Computed values

revTPSS gives TiRuCN (R3m) a mean density of states in a window of roughly ±0.2 eV centred on E_F of 0.711 states/eV per atom and an average electron speed at the Fermi level of 2.237 10⁵ m/s.
DFT-PBE gives Pd2Ni2PtSi3 (Pm) an average nearest-neighbor distance at the 8-coordinate Pt site of 2.633 Å.
DFT-PBEsol predicts that Sc2AlGaSiO8 (Cm) has an average electron effective mass of 0.91 mₑ.
GLLB-SC gives a nanosheet of ZrSnS4 (+2.4% uniaxial strain in its plane, at right angles to a shortest lattice vector) a calculated bandgap energy of 1.18 eV.